a-SiO₂ (4.1 OH/nm²), reaction [C4H10O2Si]H* + RuO4 → [C4H10O2Si]ORuO2(OH)* at a full inhibitor layer of butyltrihydroxysilane (bound by Si(nBu)(OH)3 + H* → SiC4H11O2* + H2O; 2.8 per nm²), less one molecule per cell,, 1.45 nm² supercell, gas pressure 10 Pa; transition-state theory on HSE06-D3(BJ)//r²SCAN+rVV10 (remark: not checked against measurements; an unconfirmed saddle; its electronic state is in doubt; one patch of a glass that a learned potential made; the slab has a lower form; with estimated vibrations); log10(net TOF / s⁻¹) at 150 °C, without competing reactions: -4.3; log10(net TOF / s⁻¹) at 250 °C, without competing reactions: -3.4; log10(net TOF / s⁻¹) at 350 °C, without competing reactions: -2.8
pristine Ru(0001), reaction Ru(chd)(CO)3 → Ru(chd)(CO)3* (between the inhibitors; Ru(chd)(CO)3 = tricarbonyl(1,3-cyclohexadiene)ruthenium) at a full inhibitor layer of 3-hexyne (bound by hexyne → C6H9* + ½ H2; 3.2 per nm²), less one molecule per cell,, 1.57 nm² supercell, gas pressure 10 Pa; transition-state theory on rev-vdW-DF2//r²SCAN+rVV10 (remark: not checked against measurements; from a constrained structure, not a true saddle; other bonds change too; the inhibitors move aside, over an unknown barrier; the top may be a constrained point on the way into the layer; with estimated vibrations); log10(net TOF / s⁻¹) at 150 °C, without competing reactions: -6.2; log10(net TOF / s⁻¹) at 250 °C, without competing reactions: -5.7; log10(net TOF / s⁻¹) at 350 °C, without competing reactions: -5.3
a-Al₂O₃ (7.2 OH/nm²), reaction Mo(cht)(CO)3 → Mo(cht)(CO)2* + CO (Mo(cht)(CO)3 = tricarbonyl(cycloheptatriene)molybdenum) at a full inhibitor layer of acetic acid (bound by AcOH + OH* → C2H3O2* + H2O; 5.4 per nm²), less one molecule per cell,, 1.11 nm² supercell, gas pressure 10 Pa; transition-state theory on rev-vdW-DF2//r²SCAN+rVV10 (remark: not checked against measurements; a spectator ligand has slipped on or left its metal; one patch of a glass that a learned potential made; the reference layer relaxed to a lower form; the slab has a lower form; with estimated vibrations); log10(net TOF / s⁻¹) at 150 °C, without competing reactions: -28.5; log10(net TOF / s⁻¹) at 250 °C, without competing reactions: -23.5; log10(net TOF / s⁻¹) at 350 °C, without competing reactions: -20.0
pristine Mo(110), reaction MoO2Br2 → MoO2Br* + Br* at a full inhibitor layer of (dimethylamino)trimethylsilane (bound by SiMe3(NMe2) → SiC5H14N* + ½ H2; 2.0 per nm²), less one molecule per cell,, 1.54 nm² supercell, gas pressure 10 Pa; transition-state theory on r²SCAN+rVV10 (remark: not checked against measurements; an upper limit; other bonds change too; with estimated vibrations); log10(net TOF / s⁻¹) at 250 °C, without competing reactions: 4.1; log10(net TOF / s⁻¹) at 400 °C, without competing reactions: 4.1; log10(net TOF / s⁻¹) at 550 °C, without competing reactions: 4.0
pristine W(110), reaction C2H3O2* → CH3* + CO2 at a full inhibitor layer of acetic acid (bound by AcOH → C2H3O2* + ½ H2; 7.4 per nm²), lateral cell area: 1.48 nm²; transition-state theory on r²SCAN+rVV10 (remark: this method missed its lab check on layers' densities and losses; a higher saddle may lie on the way; faster ways of decomposing weren't searched; the loss may only thin the layer; with estimated vibrations); log10(net TOF / s⁻¹) at 150 °C, without competing reactions: -24.9; log10(net TOF / s⁻¹) at 250 °C, without competing reactions: -17.6; log10(net TOF / s⁻¹) at 350 °C, without competing reactions: -12.7; log10(net TOF / s⁻¹) at 450 °C, without competing reactions: -9.1
a-Ta₂O₅ (4.7 OH/nm²), reaction O-H* + MoO2Cl2 → O-MoO2Cl* + HCl at a full inhibitor layer of aniline (bound by aniline + OH* → C6H6N* + H2O; 3.9 per nm²), less one molecule per cell,, 1.27 nm² supercell, gas pressure 10 Pa; transition-state theory on r²SCAN+rVV10 (remark: not checked against measurements; one patch of a glass that a learned potential made; the slab has a lower form; with estimated vibrations); log10(net TOF / s⁻¹) at 250 °C, without competing reactions: -0.5; log10(net TOF / s⁻¹) at 400 °C, without competing reactions: -0.5; log10(net TOF / s⁻¹) at 550 °C, without competing reactions: -0.5
a-HfO₂ (6.7 OH/nm²), reaction CH3O3S* + H2O → MeSO3H + OH* at a full inhibitor layer of methanesulfonic acid (bound by MeSO3H + OH* → CH3SO3* + H2O; 4.2 per nm²), 1.19 nm² supercell, gas pressure 10 Pa; transition-state theory on HSE06-D3(BJ)//r²SCAN+rVV10 (remark: r2SCAN+rVV10 missed its lab check on layers' densities and losses; a higher saddle may lie on the way; an upper limit; one patch of a glass that a learned potential made; the loss may only thin the layer); log10(net TOF / s⁻¹) at 150 °C, without competing reactions: -19.8; log10(net TOF / s⁻¹) at 250 °C, without competing reactions: -15.8; log10(net TOF / s⁻¹) at 350 °C, without competing reactions: -13.1; log10(net TOF / s⁻¹) at 450 °C, without competing reactions: -11.1
hydroxylated m-ZrO₂(1̄11) with 4.5 bridging OH/nm², reaction Ru(tmm)(CO)3 → Ru(tmm)(CO)2* + CO (Ru(tmm)(CO)3 = tricarbonyl(trimethylenemethane)ruthenium) at a full inhibitor layer of 3-hexyne (bound by hexyne + H* → C6H11*; 3.0 per nm²), less one molecule per cell,, 1.33 nm² supercell, gas pressure 10 Pa; transition-state theory on HSE06-D3(BJ)//r²SCAN+rVV10 (remark: not checked against measurements; an unconfirmed saddle; the reference layer relaxed to a lower form; the separated products may be too high; with estimated vibrations); log10(net TOF / s⁻¹) at 150 °C, without competing reactions: -19.1; log10(net TOF / s⁻¹) at 250 °C, without competing reactions: -15.6; log10(net TOF / s⁻¹) at 350 °C, without competing reactions: -13.2
pristine (100) surface of TiN, reaction [C4H7O]* + Ru(chd)(CO)3 → [C4H7O]Ru(chd)(CO)2* + CO (Ru(chd)(CO)3 = tricarbonyl(1,3-cyclohexadiene)ruthenium) at a full inhibitor layer of butanal (bound by butanal → C4H7O* + ½ H2; 5.6 per nm²), less one molecule per cell,, 1.78 nm² supercell, gas pressure 10 Pa; transition-state theory on r²SCAN+rVV10 (remark: not checked against measurements; its electronic state is in doubt; with estimated vibrations); log10(net TOF / s⁻¹) at 150 °C, without competing reactions: -25.4; log10(net TOF / s⁻¹) at 250 °C, without competing reactions: -21.1; log10(net TOF / s⁻¹) at 350 °C, without competing reactions: -18.2
clean (001) surface of C54-type TiSi₂, reaction HfCl4 → HfCl3* + Cl* at a full inhibitor layer of acetic acid (bound by AcOH → C2H3O2* + H*; 3.2 per nm²), 1.57 nm² supercell, gas pressure 10 Pa; transition-state theory on rev-vdW-DF2//r²SCAN+rVV10 (remark: not checked against measurements; from a constrained structure, not a true saddle; the product can fall back, so it assumes a further step that takes 1 s; the slab has a lower form; with estimated vibrations); log10(net TOF / s⁻¹) at 150 °C, without competing reactions: -2.7; log10(net TOF / s⁻¹) at 250 °C, without competing reactions: -2.7; log10(net TOF / s⁻¹) at 350 °C, without competing reactions: -4.3
amorphous Si3N4 with 4.3 NH2 and 4.3 NH per nm², reaction [C5H7O2]* + Hf(OtBu)4 → OtBu* + [C5H7O2]Hf(OtBu)3 (Hf(OtBu)4 = tetrakis(tert-butoxo)hafnium) at a full inhibitor layer of acetylacetone (enol) (bound by Hacac + NH2* → C5H7O2* + NH3; 3.4 per nm²), less one molecule per cell,, 1.16 nm² cell, gas at 10 Pa; transition-state theory on HSE06-D3(BJ)//r²SCAN+rVV10 (remark: not checked against measurements; crowded by its periodic images; from a constrained structure, not a true saddle; its edge-sharing tetrahedra may be unusually reactive; one patch of a glass that a learned potential made; the final products' energy is unknown; the slab has a lower form; with estimated vibrations); log10(net TOF / s⁻¹) at 150 °C, without competing reactions: -54.8; log10(net TOF / s⁻¹) at 250 °C, without competing reactions: -45.7; log10(net TOF / s⁻¹) at 350 °C, without competing reactions: -39.5
bare Cu(111), reaction Ru(tmm)(CO)3 → Ru(CO)3* + tmm* (Ru(tmm)(CO)3 = tricarbonyl(trimethylenemethane)ruthenium) at a full inhibitor layer of butanethiol (bound by BuSH → C4H9S* + ½ H2; 6.1 per nm²), 1.48 nm² cell, gas at 10 Pa; transition-state theory on optB88-vdW//r²SCAN+rVV10 (remark: not checked against measurements; a surface atom is drawn up, over an unknown barrier; from a constrained structure, not a true saddle; its electronic state is in doubt; the final products' energy is unknown; with estimated vibrations); log10(net TOF / s⁻¹) at 150 °C, without competing reactions: -50.6; log10(net TOF / s⁻¹) at 250 °C, without competing reactions: -41.0; log10(net TOF / s⁻¹) at 350 °C, without competing reactions: -34.5
H/Si(100)-(2×1) at one H per dimer atom, reaction Si-H* + SiHCl3 → Si-Cl* + SiH2Cl2, 1.18 nm² supercell, gas pressure 10 Pa; transition-state theory on rev-vdW-DF2//r²SCAN+rVV10 (remark: this method missed its lab check on sticking probabilities); log10(net TOF / s⁻¹) at 150 °C, without competing reactions: -14.0; log10(net TOF / s⁻¹) at 250 °C, without competing reactions: -11.3; log10(net TOF / s⁻¹) at 350 °C, without competing reactions: -9.3; log10(net TOF / s⁻¹) at 450 °C, without competing reactions: -7.9
model native oxide of Mo: a-MoO₃, 4.1 OH nm⁻², reaction Ru(tmm)(CO)3 → Ru(tmm)(CO)2* + CO (Ru(tmm)(CO)3 = tricarbonyl(trimethylenemethane)ruthenium) at a full inhibitor layer of (dimethylamino)trimethylsilane (bound by SiMe3(NMe2) + H* → SiC3H9* + C2H7N; 2.7 per nm²), less one molecule per cell,, 1.46 nm² supercell, gas pressure 10 Pa; transition-state theory on rev-vdW-DF2//r²SCAN+rVV10 (remark: not checked against measurements; a structure isn't fully relaxed; from a constrained structure, not a true saddle; one patch of a glass that a learned potential made; with estimated vibrations); log10(net TOF / s⁻¹) at 150 °C, without competing reactions: -14.4; log10(net TOF / s⁻¹) at 250 °C, without competing reactions: -11.7; log10(net TOF / s⁻¹) at 350 °C, without competing reactions: -9.8
amorphous TiO2 with 4.1 OH per nm², reaction O-H* + Ru(EtCp)2 → O-Ru(EtCp)* + EtCpH (Ru(EtCp)2 = bis(ethylcyclopentadienyl)ruthenium) at a full inhibitor layer of acetylacetone (enol) (bound by Hacac + OH* → C5H7O2* + H2O; 2.0 per nm²), 1.46 nm² cell, gas at 10 Pa; transition-state theory on HSE06-D3(BJ)//r²SCAN+rVV10 (remark: not checked against measurements; from a constrained structure, not a true saddle; one patch of a glass that a learned potential made; with estimated vibrations); log10(net TOF / s⁻¹) at 150 °C, without competing reactions: -27.3; log10(net TOF / s⁻¹) at 250 °C, without competing reactions: -22.2; log10(net TOF / s⁻¹) at 350 °C, without competing reactions: -18.9